Crystal; Space group; Method; Cell volume per atom [Å³/atom]
Ca₃Mg₃O₁₂Te₂; Ia-3d, No. 230; r2SCAN; 12.6